Calculated properties

| Compound | Symmetry | Theory | Result |
|---|---|---|---|
| Hg3Se5TeZn3 | C2/m, no. 12 | HSE06 hybrid DFT | density of states N(E) averaged over approximately E_F ± 0.4 eV 0.166 states/eV per atom |
| IrNi8Ta2 | C2/m, no. 12 | r²SCAN+rVV10 | density of states N(E) averaged over approximately E_F ± 0.4 eV 0.975 states/eV per atom |
| CaGaSn | P63/mmc, no. 194 | AM05 | density of states N(E) averaged over approximately E_F ± 0.4 eV 0.176 states/eV per atom |
| Al4Co8Nb3W | Pm-3m, no. 221 | SCAN+rVV10 | density of states N(E) averaged over approximately E_F ± 0.4 eV 0.185 states/eV per atom; spin polarization around the Fermi energy 89.45 %; largest local magnetic moment (spin contribution) 1.244 μ_B |